Computed values

As measured, As (arsenic structure, R-3m) at ambient pressure has a = 3.76, c = 10.555 Å (299 K, X-ray diffraction). As measured, As (grey, R-3m) at ambient pressure has a density of 5.727 g/cm³ (298 K). r²SCAN+D3(BJ) gives gray arsenic (space group No. 166) (pressure: 1 GPa) a lattice constant a of 3.752 Å, a lattice constant c of 10.36 Å, a density of 5.912 g/cm³, a mean distance to the nearest neighbour of 2.510 Å, a shortest distance from As to its first shell of neighbours of 2.510 Å and a longest distance from As to its first shell of neighbours of 2.510 Å.